With rev-vdW-DF2, we obtain for the reaction CH3CHCH2* → CH2CHCH2* + H* on Mo(110) (remark: not checked against measurements) an energy of reaction with all species adsorbed separately of -0.69 eV.
Calculations on CH2NH2* → CH2NH* + H* on Ru(10-11) with rev-vdW-DF2 (remark: not checked against measurements) yield an energy of reaction with all species adsorbed separately of -0.59 eV.
With r2SCAN+rVV10, we obtain for the reaction O-[C4H12NSi]* + Hf(OiPr)4 → O-Hf(OiPr)3* + [C4H12NSi]OiPr (Hf(OiPr)4 = tetraisopropoxohafnium) at a full inhibitor layer of bis(dimethylamino)dimethylsilane (bound by SiMe2(NMe2)2 + H* → SiC4H12N* + C2H7N; 2.1 per nm²), less one molecule per cell, on a-SiO2 (4.1 OH/nm²) (supercell area of 1.45 nm²) (remark: not checked against measurements; one patch of a glass that a learned potential made; the reference layer relaxed to a lower form; the slab has a lower form) a reaction energy to the adsorbed products, relative to the separated reactants of -0.99 eV and a ΔE_rxn (separated reactants → separated products) of 0.06 eV.